CCSD(T)//PBE0-D3(BJ) gives the gas-phase reaction Mg(acnac)2 → Mg(acnac) + acnac (acnac: 4-methylamino-3-penten-2-onato) (remark: not checked against measurements) a bond dissociation enthalpy at 298 K of 494.7 kJ/mol.

PBE0-D3(BJ)/SMD//B3LYP-D4 gives the wet-etch step in which aqueous OH⁻ breaks the Si-O bond of the SiO2 cluster model SiF3-OSi(OH)2F (3 further explicit waters, etchant at 1 mol/L, associative path) (remark: this method missed its lab check) a Gibbs energy of the fourth transition state relative to the separated reactants (Si-O breaks and 3 H transfers, 25 °C) of -21.9 kJ/mol and a Gibbs energy of the product complex relative to the separated reactants (25 °C) of -84.7 kJ/mol.

rev-vdW-DF2//r²SCAN+rVV10 predicts that H2 adsorbed on a full inhibitor layer of methanesulfonic acid (bound by MeSO3H + OH* → CH3SO3* + H2O; 0.7 per nm²) on methylated amorphous SiO2 (a model of SiOCH), with 2.8 Si-CH3 and 1.4 OH per nm² (1.45 nm² cell) (remark: r2SCAN+rVV10 missed its lab check on layers' densities and losses; one patch of a glass that a learned potential made; the slab may have a lower form) has a molecular adsorption energy (negative if bound) of -0.10 eV.

HSE predicts that W on Ga's site with added H near the interface of amorphous HfO2 on amorphous InGa3Zn2O8 (1.5 Å into the amorphous InGa3Zn2O8 from interface 1) (remark: one site in one model; shallow levels aren't counted; includes a wider rearrangement of the stack) has a stable charge across the gap of amorphous InGa3Zn2O8 of 4 e.

PBEsol (partly with r²SCAN force constants) + T-matrix and Boltzmann transport gives the point defect Al_Ga in monoclinic Ga2O3 (tetrahedral Ga site, neutral, 1e20 defects/cm³, averaged over directions) (remark: the same calculation in r2SCAN missed its lab check) a lattice thermal conductivity at 300 K (free paths limited by boundaries to 20 nm) of 5.54 W/(m K), a lattice thermal conductivity at 300 K (free paths limited by boundaries to 100 nm) of 9.00 W/(m K) and a lattice thermal conductivity at 300 K (free paths limited by boundaries to 1000 nm) of 13.6 W/(m K).

DD-PBE0 on HSE06 geometries predicts that the point defect Fe_Si in 4H-CSi (P63mc) (4H polytype, charge 0, spin 2, on the hexagonal site of Si, about Cs symmetry, nucleus: Si with 4 C at 1.88 to 1.90 Å, 3.07 Å from the atom with the most spin, mean of 2 alike) has a net spin on the atom (in its Voronoi cell) of 0.008 electrons.

HSE06 ΔSCF on r²SCAN geometries gives an O atom (neighbours Ga at 1.85 Å (which has 4 O), Ga at 1.87 Å (3 O), Zn at 1.95 Å (4 O); 1.81 Å from the defect) at an O vacancy holding one H (charge -1; as H on metal; the missing O was bonded to 2 Ga and 1 Zn; nearest metals Ga at 1.9 Å, Zn at 1.9 Å, Ga at 2.4 Å, Zn at 3.2 Å and Ga at 3.3 Å) in amorphous oxide of Ga and Zn in the atomic ratio 1:1 (remark: not checked against measurements; a learned potential made the glass; metals trap two of the electrons, and in HSE06 such forms are almost never as stable as charge +1; without the cell's charged background, about 0.2 eV higher per unit of positive charge) a core-level O 1s binding-energy shift (relative to its element's mean in the defect-free film) of -0.33 eV.

HSE predicts that zirconium ad-atom on a single freestanding sheet of 2H-phase WS2 (remark: the same atoms are lower as another defect; not checked against measurements) has a binding energy of the free neutral atom to the sheet (positive if bound) of 1.82 eV.

r²SCAN on HSE06 geometries gives the Cu_Zn–N_O complex in OZn (charge 0, spin 1, about C1 symmetry, nucleus: Zn with 3 O at 1.96 Å and 1 N at 2.06 Å, 3.16 Å from the atom with the most spin) a quadrupole coupling eQVzz/h of ⁶⁷Zn of 12.3 MHz and a net spin on the atom (in its Voronoi cell) of 0.052 electrons.

rev-vdW-DF2 gives the reaction CH3N(CH2)NH2* → CH3NCH2* + NH2* on Mo/N-terminated β-Mo2N(001) (remark: this method missed its lab check) an activation barrier from the adsorbed reactant of 0.30 eV.

ωB97M-V/SMD//B3LYP-D4 gives the reaction CH3C(O)OOH + GeH2F(GeH3) → CH3COOH + GeHF(OH)(GeH3) in aqueous solution (undissociated molecules at 1 mol/L in pure water, no explicit solvent) (remark: checked against only a few measurements) a Gibbs energy of reaction at 25 °C of -379.2 kJ/mol and an electronic energy of reaction of -389.6 kJ/mol.

optB86b-vdW on r²SCAN geometries predicts that the point defect Al_N in NNb (P-6m2) (rich limits set by the pure elements or spontaneous vacancies, ignoring other compounds) (remark: not checked against measurements) has a solution energy (Nb-rich, Al from bulk Al) of 6.05 eV and a solution energy (N-rich, Al from bulk Al) of 8.72 eV.

LC-ωPBE-D3(BJ)/SMD//B3LYP-D4 predicts that the wet-etch step in which aqueous OH⁻ breaks the Si-O bond of the SiO2 cluster model Si(OH)2F-OSiH3 (1 further explicit water, etchant at 1 mol/L, associative path) (remark: this method missed its lab check; with so few waters the separated reactants lie too high, so the etchant seems too reactive) has a Gibbs energy barrier at 25 °C (largest rise from the reactants or any minimum reached first) of 50.0 kJ/mol and a log10 of the Eyring rate per bond in s⁻¹ (25 °C, 1 mol/L of etchant) of 4.0.

PBEsol on rescaled r²SCAN geometries gives a free-standing 1.82 nm thick (100) film of Ta (Im-3m) (11 atomic layers) (remark: not checked against measurements) an excess energy over the bulk crystal (0 K) of 0.338 eV/atom and an excess energy per nominal surface area (0 K) of 2.76 J/m².

LAK on r²SCAN geometries gives an O atom (neighbours Zn at 1.91 Å (which has 3 O), Ga at 1.91 Å (3 O), Zn at 1.92 Å (4 O), Zn at 2.11 Å (4 O); 2.74 Å from the defect) at an O vacancy (charge 0; the missing O was bonded to 1 In, 1 Ga and 1 Zn; nearest metals In at 1.4 Å, Ga at 1.4 Å, Zn at 2.6 Å, Zn at 3.4 Å and Zn at 3.5 Å) in a-InGaZnO4 at a low density of 5.24 g/cm³ (remark: such values missed their lab check; a learned potential made the glass) a quadrupole coupling C_Q of ¹⁷O of -1.87 MHz and a field-gradient asymmetry η of 0.74.

r²SCAN+rVV10 predicts that the reaction SbH3(g) → SbH2* + H* (dissociative adsorption) at the two atoms of one dimer (bare Si and bare Si) on otherwise H-covered Si(001)-2×1 (2.36 nm² cell) (remark: this method missed its lab check on barriers) has an activation barrier (from the adsorbed state) of 0.41 eV, a transition-state energy (relative to the separated reactants) of -0.35 eV and a reverse barrier of 2.43 eV.

LAK + defect scattering theory gives Al on Zr's site in Al3Zr (Pm-3m) (remark: not checked against measurements) a residual resistivity in the dilute limit of 13.2 μΩ cm per at.%.

a mean-field microkinetic model on optB88-vdW//rev-vdW-DF2 (worse than guessing on published processes) gives two-step molybdenum thermal ALD on a Mo(110) substrate with a MoO2(acac)2–Zn(C2H5)2 pulse sequence (doses: 10 Pa for 2 s then 100 Pa for 10 s, with 5 s purges, acac: acetylacetonate) (remark: this model missed its lab check; the model has no sink for the precursor's carbon, so any that stays limits growth; no growth of Mo, with solid C favoured; that may be false, as this functional puts deposition too far uphill) a net Mo growth per cycle (200 °C) of 0.00 atoms/nm².

PBE0-D3(BJ)/SMD//B3LYP-D4 gives the aqueous cleavage of the Sn-O bond of Sn(OH)2F-OSn(OH)3 (a cluster model of SnO2) by acid hydrolysis with H3O⁺ (3 further explicit waters, etchant at 1 mol/L, hydrolysis) (remark: this method missed its lab check; includes the metal's uptake of water; the metal may hold too few waters; forms with a further bridge, which can be much lower, were left out) a Gibbs energy of the reactant complex relative to the separated reactants (25 °C) of -75.5 kJ/mol, a Gibbs energy of the transition state relative to the separated reactants (Sn-O breaks, 25 °C) of -36.3 kJ/mol and a Gibbs energy of the product complex relative to the separated reactants (25 °C) of -65.4 kJ/mol.

ωB97X-D3(BJ) predicts that gaseous SnHCl2 (name: dichlorohydridotin) has a harmonic wavenumber (mode 1 of 6 in ascending order) of 110 cm-1, a harmonic wavenumber (mode 2 of 6 in ascending order) of 378 cm-1, a harmonic wavenumber (mode 3 of 6 in ascending order) of 382 cm-1, a harmonic wavenumber (mode 4 of 6 in ascending order) of 498 cm-1, a harmonic wavenumber (mode 5 of 6 in ascending order) of 520 cm-1 and a harmonic wavenumber (mode 6 of 6 in ascending order) of 1837 cm-1.

HSE06 on r²SCAN+rVV10 geometries predicts that wurtzite-structure Al0.67Sc0.33N with 16.7% of its cation sites occupied by Ga ((0001) film at -3% biaxial strain, one quasi-random Al24Sc16Ga8N48 cell, lowest unconstrained path found for polarization reversal in 48 formula units) (remark: not checked against measurements) has a switching barrier of 73.0 meV per formula unit.

PBEsol on HSE06 geometries gives a vacancy of Ga next to a vacancy of P in zinc-blende GaP (F-43m) (charge -3, spin 1/2, about Cs symmetry, nucleus: Ga with 4 P at 2.35 to 2.37 Å, 3.98 Å from the atom with the most spin) (remark: the isotropic part lacks core polarization) an isotropic ⁶⁹Ga hyperfine coupling a of 137 MHz and an axial ⁶⁹Ga hyperfine coupling b (A∥ = a + 2b) of 5.00 MHz.

HSE06 on r²SCAN geometries gives an O atom (bonded to 2 Ga and 2 Zn; 3.59 Å from the defect) at an O vacancy (charge 0; the missing O was bonded to 2 In and 1 Ga; nearest metals In at 1.6 Å, Ga at 1.9 Å, In at 2.0 Å, Ga at 3.2 Å and Ga at 3.2 Å) in amorphous InGaZnO_x (In/Ga/Zn molar ratio 1/3/2) (remark: such values missed their lab check; a learned potential made the glass) a quadrupole coupling C_Q of ¹⁷O of -2.33 MHz.

LAK on r²SCAN geometries predicts that an O atom (neighbours Ga at 1.85 Å (which has 4 O), Zn at 1.93 Å (4 O), Zn at 1.95 Å (3 O); 3.22 Å from the defect) at an O vacancy (charge +1; the missing O was bonded to 4 Zn; nearest metals Zn at 1.8 Å, Zn at 1.9 Å, Zn at 2.0 Å, Zn at 2.3 Å and Ga at 3.5 Å) in amorphous InGaZnO_x (In/Ga/Zn molar ratio 1/1/4) (remark: not checked against measurements; a learned potential made the glass; this form is never the stable one in HSE06) has an isotropic ¹⁷O hyperfine coupling of -17.9 MHz, a principal ¹⁷O hyperfine value (smallest in size) of -8.8 MHz, a principal ¹⁷O hyperfine value (middle in size) of -9.1 MHz and a principal ¹⁷O hyperfine value (largest in size) of -35.9 MHz.